crystal & symmetry & system & functional & remark & result \\
\hline
bare CoSi2(111) slab whose topmost trilayer is Si–Co–Si & - & Cl atom (in Cl3Ta; bonded to Ta, and to Co and Si of the surface) of reacted TaCl5 (split into Cl3Ta (on Co and Si), Cl (on Si) and Cl (on Co and Si)), 0.91 nm⁻² coverage & r2SCAN on r2SCAN+rVV10 geometries & other products may be lower & Bader charge on Cl in the ground state -0.63 e; Bader atomic charge q(Cl) in the core-hole final state, hole charge counted -0.11 e; Bader electrons gained by the adsorbate upon core-hole creation (overestimates the charge transfer) 0.65 \\
trimethyl(pyrrolidino)silane adsorbed on hydroxylated anatase TiO2(001), with 4.7 terminal OH per nm² & - & 0.78 intact molecules per nm² & r2SCAN+rVV10 & the real surface's reconstruction is left out; at best metastable, as a reacted form is lower in r2SCAN+rVV10 & net Bader charge of the adsorbate 0.13 e; vacuum-level change caused by the adsorbate -0.70 eV \\
amorphous InGaZnO4 (a-InGaZnO4) & - & Zn atom (bonded to 5 O; 2.68 Å from the defect) at interstitial H (charge -1; as H on metal; nearest metals In at 2.1 Å, In at 2.1 Å, Zn at 2.7 Å, Ga at 2.7 Å and In at 2.7 Å) & LAK on r2SCAN geometries & such values missed their lab check; a learned potential made the glass; usually not the lowest form at this charge & C_Q (e²qQ/h) of ⁶⁷Zn -19.0 MHz \\
CaF2(111) slab & - & reaction CaCl2* → Ca vacancy + CaCl2(g) at a top Ca atom (originally bonded to 7 F), cell area 1.52 nm² & RPBE//r2SCAN+rVV10 & not checked against measurements & etch product desorption energy 4.31 eV \\
gaseous Cu(OMe) & - & name: methoxocopper & ωB97M-V//ωB97X-D3(BJ) & - & energy of the relaxed cation relative to the cation at the neutral geometry -0.13 eV; ΔE for anion relaxation from the neutral equilibrium structure -0.04 eV \\
SiHCl3 adsorbed on β-Si3N4(0001) with 6.0 NH2 and 6.0 NH per nm² & - & coverage 0.67 per nm², intact & r2SCAN+rVV10 & - & slab deformation energy 0.03 eV; distortion energy of the adsorbate, E_dist,ads 0.04 eV; interaction energy between the distorted adsorbate and distorted surface -0.70 eV; ΔEc,nl on adsorption (nonlocal dispersion term) -0.35 eV; ΔZPE_ads 0.02 eV; highest adsorbate harmonic frequency 2402 cm^-1 \\
unimolecular decomposition of FeOF(g) to FeO(g) and F(g) & - & - & ωB97M-V//ωB97X-D3(BJ) & not checked against measurements; the double hybrid and the other functionals disagree; a ground state's spin is unsure & bond dissociation energy D_0 4.92 eV \\
bare (110)-oriented tungsten surface & - & N atom (bonded to 3 C, and to W of the surface; one of 2 alike) of intact adsorbed 1,3-dimethylimidazol-2-ylidene, 0.88 nm⁻² coverage & r2SCAN ΔSCF on r2SCAN+rVV10 geometries & not checked against measurements & core-level N 1s binding-energy shift (relative to N bonded to 3 C in gaseous IMe, after adding the adsorbate-free surface's work function) -0.72 eV; initial-state part of the N 1s shift (relative to N bonded to 3 C in gaseous IMe, after adding the adsorbate-free surface's work function) 2.06 eV; final-state (screening) part of the N 1s shift (relative to N bonded to 3 C in gaseous IMe, after adding the adsorbate-free surface's work function) -2.78 eV \\
the reaction CCC(C)O* → CCO* + C2* on Ru(10-11) & - & - & RPBE//rev-vdW-DF2 & not checked against measurements & surface reaction energy ΔE, each adsorbate in its own cell -0.47 eV \\
oxygen vacancy near the Al2O3/Al0.25Ga0.75N(0001) interface & - & 1.7 Å into amorphous Al2O3 from interface 2 (N face, (000-1), of Al0.25Ga0.75N), site bonded to 3 Al & r²SCAN & one site in one model; a metastable level in HSE06; a lower structure may be missing; the same calculation in HSE06 missed its lab check & thermodynamic charge transition level ε(+2/+1) referenced to the Al0.25Ga0.75N valence band maximum 2.35 eV \\
wurtzite Al0.67Sc0.33N with Be on 8.33% of the cation sites and O on 8.33% of the anion sites & - & fully relaxed, single Al28Sc16Be4N44O4 SQS, single domain & HSE06 & not checked against measurements & stiffness tensor element c11 283 GPa; stiffness tensor element c12 134 GPa; stiffness tensor element c13 116 GPa; stiffness tensor element c33 195 GPa; stiffness tensor element c44 98 GPa \\
TiAl & P4/mmm & 1/6[11-2](111) slip, 2% in-plane biaxial compression & RPBE on r2SCAN geometries & not checked against measurements & unstable stacking energy, atoms relaxed only perpendicular to the fault plane 294 mJ/m²; GSFE at full slip (normal relaxation only) 191 mJ/m² \\
AlI3 on clean Cu(111) & - & 1.14 intact molecules per nm² & r2SCAN+rVV10 & partly dissociated, with a bond stretched by over 18% & shortest interfacial I-Cu bond, adsorbate I to substrate Cu 2.73 Å; shortest interfacial Al-Cu bond, adsorbate Al to substrate Cu 2.46 Å; largest Δr(Al–I) upon adsorption 0.469 Å \\
Si–Si bond cleavage in the SiGe cluster model SiH(GeH3)(SiH3)-SiH3 by HF2⁻ in aqueous solution & - & 1 M etchant, 3 more waters treated explicitly, associative channel & LC-ωPBE-D3(BJ)/SMD//B3LYP-D4 & this method missed its lab check & activation free energy at 25 °C (largest rise from the reactants or any earlier minimum) 137.4 kJ mol⁻¹; log₁₀(k_TST/s⁻¹) per bond (25 °C, [etchant] = 1 M) -11.3 \\
RhAl & Pm-3m & free-standing [100] nanowire (d = 0.48 nm), Al2Rh2 per period, 4 atoms in total & r²SCAN & magnetic here, unlike the bulk, perhaps spuriously & density of states at the Fermi level 0.256 states/(eV atom) \\
gas-phase dissociative ionization e⁻ + SiCl2(OMe) → SiCl2⁺ + OCH3 + 2 e⁻ & - & - & CCSD(T)//ωB97X-D3(BJ) & not checked against measurements & thermodynamic threshold (T = 0 K) 12.69 eV \\